Calculated properties

At the level of a mean-field microkinetic model on optB88-vdW//rev-vdW-DF2 (worse than guessing on published processes), thermal ALD of CoSi2 on Co/Si-terminated CoSi2(110) from Co(EtCp)2, then SiHCl3, then H2 (doses: 10 Pa for 2 s then 100 Pa for 10 s then 100 Pa for 10 s, with 5 s purges) (remark: this model missed its lab check; growth from the precursor alone may be false; the model has no sink for the precursor's carbon, so any that stays limits growth; some by-products' volatility is assumed; no growth of CoSi2, with solid C favoured; that may be false, as this functional puts deposition too far uphill) shows a net Co growth per cycle (300 °C) of 0.036 atoms/nm² and a net Si growth per cycle (300 °C) of 0.019 atoms/nm².